Computed values

Lu2CI2 (space group R-3m)
functional: r²SCAN+rVV10
electron effective mass in the ab plane: 0.33 m_e
electron m* (∥ c): 5.0 m_e

NaZnAlF6 (space group P-31c)
functional: r²SCAN
electron effective mass in the ab plane: 0.57 m_e
electron m* (∥ c): 0.67 m_e

TlTeS3 (space group C2/m)
functional: r²SCAN+rVV10
b-axis electron effective mass: 0.23 m_e
me* at 2° from the (100) plane normal: 0.50 m_e
me* (2° from [001]): 2.4 m_e

SrPu(BO3)2 (space group R-3)
functional: r²SCAN
electron effective mass in the ab plane: 30 m_e

Tl2ZrI4Br2 (space group C2/m)
functional: r²SCAN+rVV10
b-axis electron effective mass: 0.70 m_e
me* (19° from [001]): 1.2 m_e
me* at 19° from the (100) plane normal: 6.5 m_e

Y2W2O9 (space group Pbcn)
functional: r²SCAN
electron m* (∥ c): 1.5 m_e
b-axis electron effective mass: 4.2 m_e
me*[100]: 39 m_e

C16H11Cl2NOS (space group P-1)
functional: r²SCAN+rVV10
conduction-band effective mass along the [110] axis: 3.8 m_e
electron mass 22° off the [1−11] direction: 17 m_e
electron mass 19° off the [1−1−1] direction: 49 m_e

RbNa(BF4)2 (space group R-3m)
functional: r²SCAN
electron effective mass in the ab plane: 0.58 m_e
electron m* (∥ c): 0.61 m_e

RbAgScCl6 (space group C2)
functional: r²SCAN+rVV10
electron mass 2° off the [101] direction: 4.7 m_e
b-axis electron effective mass: 6.2 m_e
conduction-band effective mass along the [10−1] axis: 15 m_e

In2ZrS3 (space group P21/m)
functional: r²SCAN+rVV10
b-axis electron effective mass: 0.30 m_e
me* (7° from [001]): 1.6 m_e
me* at 7° from the (100) plane normal: 3.1 m_e

LiV3O6(TeO3)2 (space group P-1)
functional: r²SCAN
electron m* (∥ c): 1.6 m_e
electron effective mass in a direction tilted 4 degrees from the a axis: 5.9 m_e

La5NiRe3O16 (space group P-1)
functional: r²SCAN+U
electron effective mass at 11° from the normal to the ac plane: 6.6 m_e
electron mass 8° off the [10−1] direction: 20 m_e
me* at 31° from the (100) plane normal: 40 m_e

C22H20Br2N4O6S2 (space group P-1)
functional: r²SCAN+rVV10
me* (15° from [001]): 4.3 m_e
electron mass 22° off the [1−10] direction: 29 m_e

Ba2Mn2S5 (space group C2/m)
functional: r²SCAN
b-axis electron effective mass: 0.82 m_e
electron mass 19° off the [101] direction: 5.5 m_e

SrIn2S4 (space group Cmcm)
functional: r²SCAN
electron m* (∥ c): 0.19 m_e
me*[100]: 0.35 m_e
b-axis electron effective mass: 1.6 m_e

Ca2ZnSb2 (space group P21/c)
functional: r²SCAN+rVV10
me*[100]: 0.24 m_e
b-axis electron effective mass: 1.1 m_e
effective mass of electrons along the ab-plane normal: 2.6 m_e

AlVMoO6 (space group P42nm)
functional: r²SCAN+U
electron effective mass in the ab plane: 3.5 m_e
electron m* (∥ c): 5.9 m_e

Na4Y3ScS8 (space group R-3m)
functional: r²SCAN
electron effective mass in the ab plane: 0.69 m_e
electron m* (∥ c): 1.2 m_e

MgC2S2O6F6 (space group R-3)
functional: r²SCAN+rVV10
electron effective mass in the ab plane: 0.76 m_e
electron m* (∥ c): 3.5 m_e

Rb2TiCl2F4 (space group C2/m)
functional: r²SCAN
electron effective mass in a direction tilted 3 degrees from the a axis: 14 m_e

CdSb2S4 (space group C2/m)
functional: r²SCAN+rVV10
b-axis electron effective mass: 0.23 m_e
me* (11° from [001]): 0.51 m_e
me* at 11° from the (100) plane normal: 1.6 m_e

SrZnCoF6 (space group P-31c)
functional: r²SCAN+U
electron effective mass in the ab plane: 23 m_e

Ca2CuWO6 (space group P21/c)
functional: r²SCAN
b-axis electron effective mass: 0.94 m_e
me*[100]: 1.0 m_e
effective mass of electrons along the ab-plane normal: 3.1 m_e

Na2BeGeS4 (space group I-4)
functional: r²SCAN
electron effective mass in the ab plane: 3.9 m_e
electron m* (∥ c): 1.1 m_e